First-principles data

- CsK2Br3 (space group P-3m1), Se substituting for Br (next to 6 K), 1 in 12: vdW-DF-cx (remark: doubtful: it includes the strain energy of another functional's geometry) ΔE_sub 3.15 eV
- ZrAu (space group P4/mmm), Ag substituting for Au, 1 in 16: r2SCAN+SOC (remark: doubtful: it includes the strain energy of another functional's geometry) ΔE_sub 1.01 eV
- Mg2HfZrN4 (space group P2/m), Y_{Zr} center, 1 out of 4: r2SCAN+SOC ΔE_sub 2.35 eV
- Ti3SiGe2 (space group P6_3/mmc), Mn_{Ti} center (next to 6 Ge), 1 out of 18: PET-OMat-S (machine-learned potential) ΔE_sub 1.78 eV
- NbWSe3Te (space group P3m1), Br_{Te} center (site 2 of 2), 1 out of 6: r2SCAN+rVV10 ΔE_sub -0.08 eV
- HgZn2SSe2 (space group P3m1), Al substituting for Hg, 1 in 4: r2SCAN meta-GGA ΔE_sub -0.97 eV
- mcbirneyite (copper(II) orthovanadate), Bi_{Cu} center (4-fold site), 1 out of 6: GAM (remark: doubtful: it includes the strain energy of another functional's geometry) ΔE_sub -2.24 eV
- hexagonal close-packed aluminum, As_{Al} center, 1 out of 36: DFT (PBEsol) (remark: doubtful) ΔE_sub 0.38 eV
- Cu4In3Sn (space group Pmm2), Pb substituting for In (site 2 of 3), 1 in 12: HSE06 hybrid DFT (remark: doubtful: it includes the strain energy of another functional's geometry) ΔE_sub 0.25 eV
- epsilon-FeSi-type nickel monosilicide, Cd_{Si} center, 1 out of 16: MACE-MPA-0 (machine-learned potential) ΔE_sub 1.31 eV
- Mg3YNi8 (space group R3m), Cd substituting for Mg (next to 4 Mg and 12 Ni), 1 in 12: vdW-DF (remark: doubtful: it includes the strain energy of another functional's geometry) ΔE_sub 0.77 eV
- TiMo7 (space group P4/mmm), vanadium substituting for Mo (site 2 of 4), 1 out of 28: PET-MAD-S 1.6 (machine-learned potential) ΔE_sub -0.12 eV
- La5In2As (space group I4/mcm), Sn_{As} center, 1 out of 4: DFT (PBEsol) ΔE_sub 0.69 eV
- ZnV2O4 (space group Fd-3m), Cu_{V} center, 1 out of 8: DFT (PBEsol) (remark: not the ground state) ΔE_sub 2.95 eV
- Chevrel-phase Mo3Se4, Ag_{Mo} center, 1 out of 12: r2SCAN meta-GGA ΔE_sub 1.97 eV
- wurtzite InN (space group P63mc), Hf substituting for In, 1 in 18: HSE06 hybrid DFT (remark: doubtful: it includes the strain energy of another functional's geometry) ΔE_sub -3.48 eV